DFT-r2SCAN gives MgYAgCu (F-43m) an electrons' mean free path at 300 K of 4.205 nm.
vdW-DF2 predicts that Al2B4N3P3 (#21) has a mean electron mass of 0.27 m_e.
PET-OMat-S (machine-learned potential) predicts that Ti6Si2P (#189) has a shear modulus (Hill average) of 86.54 GPa, a Young's modulus (Hill average) of 217.2 GPa, an elastic constant C11 of 270.3 GPa, an elastic constant C12 of 98.63 GPa, an elastic constant C13 of 95.55 GPa and an elastic constant C33 of 216.8 GPa.
DFT-HSE06 predicts that AgHf2Ti (#123) has a bulk modulus of 112 GPa.
DFT-PBEsol predicts that Mn6Mo2W (#69) has a volume of 12 Å³/atom.
DFT-r2SCAN predicts that Na5InO4 (#10) has an energy of formation of -1.5 eV/atom.
PET-OMat-S+D3(BJ) (machine-learned potential) gives SrMgAsI (#166) an elastic constant C44 of 10.67 GPa and a Poisson's ratio (Hill average) of 0.257.
DFT-PBEsol predicts that Hf3BN (R3m) (remark: doubtful: the average over energy may be far from the value at the Fermi level itself, and can even change the other way) has a density of states within about 0.2 eV of the Fermi level of 0.618 states/eV per atom.
DFT-r2SCAN predicts that InAl2Sb3 (Imm2) has an energy of formation of -0.3 eV/atom.
DFT-PBEsol gives BiTeF (#166) a bulk modulus of 58 GPa.
rMS-RPBEl predicts that CdInPSe (R3m) has a volume of 28 Å³/atom.
PET-OMAD-S (machine-learned potential) predicts that LaInGe (#156) has a volume of 26 Å³/atom.
rVV10 predicts that CuSn3O4 (#38) has a density of states within about 0.2 eV of the Fermi level of 0.204 states/eV per atom, a shear modulus (Hill average) of 21.18 GPa, a Young's modulus (Hill average) of 52.98 GPa and a Poisson's ratio (Hill average) of 0.251.
WC predicts that LaRu2Al2 (#139) (same cell size and shape as LaRu2Ga2) has a theoretical band gap of 0.0 eV.
r2SCAN+SOC gives K2Au2SeS (#26) a volume of 32 Å³/atom.
PET-OMat-S (machine-learned potential) predicts that Sc2NiAg (#225) has a lowest optical phonon at the zone centre (negative if imaginary) of 61.76 cm⁻¹.
MACE-MPA-0 (machine-learned potential) predicts that VZrCN (#129) has a shear modulus (Hill average) of 124.6 GPa, a Young's modulus (Hill average) of 322.5 GPa, an elastic constant C11 of 481.8 GPa, an elastic constant C12 of 201.6 GPa, an elastic constant C13 of 150.1 GPa and an elastic constant C33 of 399.2 GPa.
HSE12 predicts that MgIn2ZrN4 (#121) has a bulk modulus of 143 GPa.
DFT (LDA) gives Ga5N4As (#44) (remark: doubtful: it includes the strain energy of another functional's geometry) an energy of formation of -0.5 eV/atom.
DFT-r2SCAN gives AlBP2 (#156) (same cell size and shape as GaBP2) (remark: without LO-TO splitting) a top optical phonon of 748 cm-1.
optPBE-vdW gives CoAl2 (#139) an energy of formation of -0.4 eV/atom.
DFT-PBEsol gives Hf2MoCu (#123) (same cell size and shape as Hf2MoPt) a resistivity times mean free path, ρλ (in the basal plane) of 8.610 10⁻¹⁶ Ω m² and a resistivity times mean free path, ρλ (along c) of 10.08 10⁻¹⁶ Ω m².
DFT-r2SCAN predicts that BaMgIn3 (#119) ((001) in-plane biaxial strain of +1%) has a lattice constant a of 4.887 Å, a lattice constant c of 12.53 Å, a density of 5.617 g/cm³, a mean distance to the nearest neighbour of 3.086 Å, a shortest distance from Ba to its first shell of neighbours of 3.741 Å and a longest distance from Ba to its first shell of neighbours of 3.973 Å.
DFT (LDA) predicts that GaY2ScN4 (#8) has a volume of 12 Å³/atom.
DFT-PBEsol predicts that NaIrTe2 (#164) has a mean electron mass of 0.22 m_e.
optB88-vdW predicts that Ca2GeSiN4 (#82) has a mean electron mass of 0.36 m_e.
DFT (LDA) predicts that bromellite (beryllia) (ε_[11-20] = -1%, uniaxial) has a theoretical band gap of 7.7 eV. In the lab, unstrained BeO (P63mc) shows a band gap of 10.6 eV.
DFT-PBEsol gives Hf3ZrSn2 (#115) a lowest optical phonon at the zone centre (negative if imaginary) of 60.90 cm⁻¹.
DFT-r2SCAN predicts that IrSb (#194) (ε_[1-100] = +3.6%, uniaxial) has a volume of 20 Å³/atom.
rSCAN gives Mg3ZnS2Te2 (#25) (remark: doubtful) a hole mass (harmonic mean over directions) of 0.753 m_e.
DFT-HSE06 gives LaTi2NiPd (#107) a theoretical band gap of 0.0 eV.
DFT-PBEsol predicts that Sr3Bi2 (tristrontium dibismuthide) (#164) (remark: without LO-TO splitting) has a top optical phonon of 119 cm-1.